First-principles data

Crystal & Space group & Case & Method & Remark & Result \\
\hline
GaTiB & #187 & -1% (0001) biaxial strain & MACE-MPA-0 (machine-learned potential) & - & strain energy 4.031 meV/atom; average in-plane normal stress (+ tensile, − compressive) -5.376 GPa \\
ordered ZnS0.25Se0.75 & #8 & under biaxial strain of -1.5% in the (001) plane, other dimensions fixed & PET-OMAD-S (machine-learned potential) & - & strain energy 4.674 meV/atom; average in-plane normal stress (+ tensile, − compressive) -2.401 GPa \\
Zn7HgS6Te2 & #156 & +1% (0001) biaxial strain & Stillinger-Weber (force field) & - & strain energy 2.692 meV/atom; average in-plane normal stress (+ tensile, − compressive) 1.853 GPa \\
MgAs2O6 & #162 & -2.4% strain along the [11-20] axis, no transverse cell relaxation & DFT (LDA) & - & strain energy 6.470 meV/atom; uniaxial stress (tension positive) -8.777 GPa \\
ZnCdSSe & #25 & +2.4% (001) biaxial strain & DFT-PBEsol & - & strain energy 4.639 meV/atom; average in-plane normal stress (+ tensile, − compressive) 1.385 GPa \\
Zn4HgSSe4 & #160 & +0.5% (10-10) biaxial strain & MACE-MPA-0 (machine-learned potential) & - & strain energy 0.363 meV/atom; average in-plane normal stress (+ tensile, − compressive) 0.477 GPa \\
MgCsRbBrCl3 & #107 & +2% (001) biaxial strain & SCAN+rVV10 & - & strain energy 3.353 meV/atom; average in-plane normal stress (+ tensile, − compressive) 0.933 GPa \\
open-framework Si (Si24) & - & [010] axis strained uniaxially by -1.6% & GFN1-xTB (tight binding) & - & strain energy 2.434 meV/atom; uniaxial stress (tension positive) -2.048 GPa \\
Zn2HgSeTe2 & #44 & [010] axis strained uniaxially by +1% & BEEF-vdW & - & strain energy 0.467 meV/atom; uniaxial stress (tension positive) 0.468 GPa \\
In4N2PAs & #82 & under biaxial strain of +3% in the (001) plane, other dimensions fixed & DFT-PBEsol & - & strain energy 20.91 meV/atom; average in-plane normal stress (+ tensile, − compressive) 5.141 GPa \\
CuAu-ordered Ga0.5Al0.5As & - & -1.5% (100) biaxial strain & DFT-PBEsol & - & strain energy 4.886 meV/atom; average in-plane normal stress (+ tensile, − compressive) -2.282 GPa \\
Al3P2Sb & #156 & [11-20] axis strained uniaxially by -0.8% & TPSS & - & strain energy 0.533 meV/atom; uniaxial stress (tension positive) -0.870 GPa \\
IrTaGe & #216 & +1% (110) biaxial strain & DFT-PBEsol & - & strain energy 3.716 meV/atom; average in-plane normal stress (+ tensile, − compressive) 3.313 GPa \\
Zn2CdCaS4 & #38 & +1.5% strain along the [100] axis, no transverse cell relaxation & DFT-r2SCAN & - & strain energy 1.548 meV/atom; uniaxial stress (tension positive) 1.385 GPa \\
Te2Se & #160 & under biaxial strain of -3% in the (0001) plane, other dimensions fixed & DFT (LDA) & - & strain energy 17.36 meV/atom; average in-plane normal stress (+ tensile, − compressive) -3.321 GPa \\
hexagonal close-packed Mg & - & [11-20] axis strained uniaxially by -3.6% & r2SCAN+D3(BJ) & doubtful & strain energy 6.165 meV/atom \\